Computed values

| compound | space group | functional | remark | energy of mixing from NbMo3 and TaMo3 in the Fm-3m structure [meV/atom] |
|---|---|---|---|---|
| TaNb2Mo9 | No. 71 | r2SCAN+SOC | doubtful: it includes the strain energy of another functional's geometry | -0.129 |